An Al dopant on a Mo site (AlMo) in 2H-MoTe₂ in P6₃/mmc was studied in HSE, where its distance from the Al atom to its nearest neighbour, Te (charge -2) equals 2.72 Å and its displacement of the Al atom from the lattice site (charge -2) equals 0.08 Å.